DFT results

Within r2SCAN+rVV10 + harmonic transition-state theory on rescaled rev-vdW-DF2 geometries and vibrations, inward diffusion of F at the Cu(110) surface (1.8 F atoms/nm², from its most stable site on the surface to that 2.15 to 4.3 Å deep) (remark: not checked against measurements; has an imaginary mode, so a lower structure may lie near; a whole plane shifted sideways, so it may depend on the slab's size; the saddle leads to a state with a displaced host atom) is found to have a decimal logarithm of the rate constant k in reciprocal seconds at 200 °C of -24.6, a decimal logarithm of the rate constant k in reciprocal seconds at 300 °C of -18.1 and a decimal logarithm of the rate constant k in reciprocal seconds at 400 °C of -13.5.
a free-standing (100) film of 4 cation layers cut from non-polar orthorhombic (Pbcn) HfO2 (indexed on a 4.9 × 5.7 × 5.2 Å cell, bare) was studied in one-shot HSE06 on r2SCAN+rVV10 orbitals and geometries (remark: not checked against measurements; it may have no barrier to the lower form; only metastable), where its surface formation energy (mean of both faces) equals 1.9 J/m2 and its relative energy with the bulk monoclinic (P21/c) phase set to zero equals 967.5 meV per cation.
Within r2SCAN+rVV10//rev-vdW-DF2, the reaction C2H2* + O* → CHC* + OH* on Ir(100) (remark: not checked against measurements) is found to have a ΔE_rxn (species adsorbed separately) of 0.09 eV.
Within RPBE//rev-vdW-DF2, the reaction Ti(N(CH3)2)2Cl2* → Ti(N(CH3)2)Cl2* + N(CH3)2* on Si/Ti-terminated Ti5Si3(0001) (remark: this method puts whole depositions too far uphill; the program warned about an electronic state) is found to have a ΔE_rxn (species adsorbed separately) of -0.80 eV.
Within PBEsol ΔSCF on r2SCAN+rVV10 geometries, a Ta atom (bonded to 5 N, and to N of the surface) of intact adsorbed Ta(NMe2)5 on clean (0001) surface of β-Si3N4 (coverage 0.67 × 10¹⁴ cm⁻²) (remark: not checked against measurements; the surface is metastable, as it has a lower form; at best metastable, as a reacted form is lower; less sure, as electrons probably drifted into a level that the hole pulls down; less sure for a transition metal in a compound) is found to have a ΔE_B(Ta 4f7/2) relative to Ta bonded to 5 N in gas-phase PDMAT of 2.00 eV.
A surface Zr atom (bonded to 6 O, and to O of the adsorbate; 1.6 Å below the adsorbate-free surface's top heavy atom) beside intact adsorbed CF3COOH on hydroxylated monoclinic ZrO2(-111), with 4.5 bridging OH per nm² (coverage 0.75 per nm²) was studied in r2SCAN ΔSCF on r2SCAN+rVV10 geometries (remark: its lab check passed, but had no case like this; at best metastable, as a reacted form is lower; a bond of the surface opens; less sure for a transition metal in a compound), where its Zr 3d5/2 CLS relative to the substrate component equals 0.21 eV, its Zr 3d5/2 CLS in the initial-state approximation, relative to the substrate peak equals 0.13 eV and its final-state component of the Zr 3d5/2 CLS (referenced to the substrate line) equals 0.08 eV.
Ni interstitial in a-WO3 (charge state +2, averaged over the lowest-energy site in each cell) was studied in DFT (r2SCAN) (remark: this method missed its lab check; a learned potential made the glass), where its nearest-neighbour distance from Ni equals 1.92 Å.
Cleavage on the (100) plane of InAs [F-43m] (cut between atomic planes 1.53 Å apart, with In outermost on one side and As on the other) was studied in DFT (r2SCAN), where its unrelaxed separation energy at an opening displacement of 0.15 Å equals 0.050 J/m2, its unrelaxed separation energy at an opening displacement of 0.3 Å equals 0.187 J/m2, its unrelaxed separation energy at an opening displacement of 0.45 Å equals 0.392 J/m2, its unrelaxed separation energy at an opening displacement of 0.6 Å equals 0.646 J/m2, its unrelaxed separation energy at an opening displacement of 0.8 Å equals 1.026 J/m2 and its unrelaxed separation energy at an opening displacement of 1.05 Å equals 1.497 J/m2.